Computed values

Crystal, Space group, System, Functional, Remark, Result
Ir-Cu compound IrCu2, "P-3m1, No. 164", -, LAK, doubtful, mean magnitude of the group velocity on the Fermi surface 4.273 10⁵ m/s
L12 AuCu3, Pm-3m, +1.6% biaxial strain in the (001) plane, r2SCAN, doubtful, mean magnitude of the group velocity on the Fermi surface 8.804 10⁵ m/s
Ag-Cu-Au compound AgCuAu, "I4mm, No. 107", -, LAK, doubtful, mean magnitude of the group velocity on the Fermi surface 10.96 10⁵ m/s
NbVN2, P3m1, -1% uniaxial strain along [1-100], PBE, -, mean magnitude of the group velocity on the Fermi surface 2.607 10⁵ m/s; strain energy per atom 0.419 meV/atom; uniaxial stress (tension positive) -1.058 GPa
GaAlNSb, P-6m2, -, WC, -, mean magnitude of the group velocity on the Fermi surface 3.027 10⁵ m/s
L12 Pt3Zn, Pm-3m, -, BLYP, -, mean magnitude of the group velocity on the Fermi surface 4.015 10⁵ m/s; GH 46.78 GPa; E_VRH 129.3 GPa; elastic stiffness c11 218.2 GPa; elastic stiffness c12 163.8 GPa; elastic stiffness c44 67.25 GPa
RuSi (ruthenium silicide), "Fm-3m, No. 225", -, PBE, -, mean magnitude of the group velocity on the Fermi surface 3.661 10⁵ m/s
Sn-Al compound SnAl3, "Cmmm, No. 65", -, WC, doubtful, mean magnitude of the group velocity on the Fermi surface 11.23 10⁵ m/s